Crystal; Space group; System; Functional; Remark; Result
WMoGeSi3; P4mm; +1.5% biaxial strain in the (001) plane; GGA-PBEsol; -; calculated E_gap 0.0 eV
WNi4Al; #216; -; GGA-PBEsol; -; "electronic density of states near the Fermi level (within about 0.2 eV) 1.067 states/eV per atom; spin polarisation of the electronic states near the Fermi level -1.10 %; Voigt–Reuss–Hill shear modulus 96.72 GPa; Young's modulus (Voigt–Reuss–Hill average) 255.7 GPa; elastic tensor component C11 336.4 GPa; elastic tensor component C12 190.6 GPa"
Tl2TaSCl5; I4mm; -; r²SCAN; -; heat of formation -1.4 eV/atom
HfPtNi4; F-43m; +1.12% shear strain between [001] and [110]; MS0; -; electronic density of states near the Fermi level (within about 0.2 eV) 0.819 states/eV per atom
Ta4Re; I4/m; at 15 GPa; r²SCAN; -; "lattice constant a 7.211 Å; lattice parameter c 3.142 Å; calculated density 18.50 g/cc; nearest-neighbor distance averaged over all atoms 2.721 Å; d_min(Ta–first shell) 2.721 Å; maximum first-shell bond length around tantalum 3.287 Å"
Pb4S2SeTe; #166; R-3m ordering, 40% unlike pairs; r²SCAN; -; "lattice constant a 4.360 Å; lattice parameter c 42.66 Å; calculated density 7.800 g/cc; nearest-neighbor distance averaged over all atoms 3.047 Å"
Nb4GaC2As; #187; -; GGA-PBEsol; -; heat of formation -0.7 eV/atom
Ta4ReSe10; Cm; -; r²SCAN; doubtful: it includes the strain energy of another functional's geometry; heat of formation -0.8 eV/atom
MgIrNiIn; #216; -; PET-OMat-S (machine-learned potential); -; bulk modulus B0 135 GPa
tetragonal SrTiO3; I4/mcm; -0.75% biaxial strain in the (110) plane; rigid-ion Morse (force field); doubtful; "total energy per atom referenced to zero strain 1.121 meV/atom; average of the two in-plane principal stresses (tension taken as positive) -2.000 GPa"
CsGaTe2; #40; -; HSE; -; "lattice constant a 6.850 Å; b-axis length 14.06 Å; lattice parameter c 8.029 Å; calculated density 3.932 g/cc; nearest-neighbor distance averaged over all atoms 2.947 Å; d_min(Ga–first shell) 2.624 Å"
Pb2Si5C4Ge3; #160; at 1 gigapascals; r²SCAN; -; electronic density of states near the Fermi level (within about 0.4 eV) 0.171 states/eV per atom
Mn2Ga2Si; #164; under biaxial strain of -1% in the (0001) plane; GGA-PBEsol; -; mean atomic volume 14 Å^3/atom
ordered Hf0.5Ti0.5O2; #113; under biaxial strain of -0.8% in the (001) plane; HSE; -; calculated Eg^dir 4.098 eV
ZrV2Se6; #162; -; r2SCAN+D3(BJ); -; mean atomic volume 22 Å^3/atom
SrLa3Mg4; #139; -; r²SCAN; -; "calculated density 3.817 g/cc; nearest-neighbor distance averaged over all atoms 3.444 Å; lattice constant a 8.029 Å; lattice parameter c 16.24 Å"
Rb3CoH6; #225; under biaxial strain of +1.2% in the (111) plane; B1WC; -; "calculated Eg^dir 3.853 eV; median optical transition energy 8.777 eV"
TaCr3S8; #166; UUD spin structure; GGA-PBEsol; -; nearest-neighbor distance averaged over all atoms 2.348 Å
PdNb2S6; C2/m; -1% uniaxial strain along [010]; r2SCAN+D3(BJ); -; "maximum first-shell bond length around palladium 2.339 Å; strain averaged over the two transverse directions 0.198 %"
ordered Hf1.5Ti0.5Pt3; #38; under biaxial strain of +0.5% in the (001) plane; PET-OMat-S (machine-learned potential); -; mean atomic volume 18 Å^3/atom
TaW2S4Se2; #156; -; rev-vdW-DF2; doubtful; lattice parameter c 19.40 Å
Sr3Ca5Ni2S12; #155; under biaxial strain of -2.4% in the (11-20) plane; PET-OMAD-S (machine-learned potential); -; "total energy per atom referenced to zero strain 7.382 meV/atom; average of the two in-plane principal stresses (tension taken as positive) -2.426 GPa"
CoAu3Al4; #164; -; HSE12s+SOC; -; calculated E_gap 0.0 eV
Ga2CrTeO8; #65; -; SOGGA11; -; "electronic density of states near the Fermi level (within about 0.4 eV) 0.181 states/eV per atom; spin polarisation of the electronic states near the Fermi level 97.53 %; maximum site-projected spin moment 1.983 μB"